First-principles data

r2SCAN predicts that triclinic MnRb<sub>2</sub>Se<sub>2</sub>S (P-1) (remark: With all its spins parallel, the crystal lies 31 meV per spin above this order in r2SCAN+rVV10, which is far less than in the model. So its spins don't follow the model, and none of these values can be relied on) has a minimum spin-wave velocity of 4.6 km/s. r2SCAN gives orthorhombic HfMnSr<sub>2</sub>Se<sub>5</sub> (Cmc2<sub>1</sub>) a minimum spin-wave velocity of 0.26 km/s.